{"formula": "VMoS₄", "sg": "#160", "xc": "rev-vdW-DF2", "magnetic moment [μ_B/atom]": 0.12}
{"formula": "Pd₆MnNb", "sg": "#123", "case": "pressure: 10 GPa", "xc": "r2SCAN meta-GGA", "magnetic moment [μ_B/atom]": 0.58}